- ordered Ga0.6Al0.4Sb (space group I-4m2, no. 119): PET-OMAD-S (machine-learned potential) volume per atom 28.8 A^3/atom